DFT results

GAM run on monoclinic GeF₄ (space group C2/c, #15) finished: calculated minimum direct band gap = 5.928 eV